Compound	Space group	System	Method	Remark	Substitutional energy [eV]
MoVS4	P-6m2	Nb substituting for Mo, 1 in 4	GGA-PBE	doubtful: it includes the strain energy of another functional's geometry	-0.41
rock-salt PSc	Fm3̄m	substitutional Y impurity at the Sc site (YSc), 1 out of 16	SevenNet-0 (machine-learned potential)	-	-0.07
Cu	Fm-3m	Mn substituting for Cu, 1 in 27	GGA-PBEsol	-	0.59
tetragonal TaAs (tantalum arsenide)	I4₁md	substitutional Ge impurity at the As site (GeAs), 1 out of 18	optB88-vdW	doubtful: it includes the strain energy of another functional's geometry	0.86
orthorhombic GeNiPdSi	Pmn2₁	substitutional Ga impurity at the Ge site (GaGe), 1 out of 8	r2SCAN meta-GGA	doubtful: it includes the strain energy of another functional's geometry	-0.43
rhombohedral ordered In₀.₅Ga₁.₅O₃	R3	substitutional Sc impurity at the In site (ScIn), 1 out of 4	MACE-MPA-0 (machine-learned potential)	-	-4.80
rhombohedral ordered Mg₀.₄Zn₀.₆S	R3m	substitutional In impurity at the Mg site (InMg) (site 2 of 2), 1 out of 8	SevenNet-0 (machine-learned potential)	-	1.87
trigonal AsCl₅Mg₄	P31m	substitutional S impurity at the Cl site (SCl) (site 2 of 2), 1 out of 15	PET-OMat-S (machine-learned potential)	-	1.44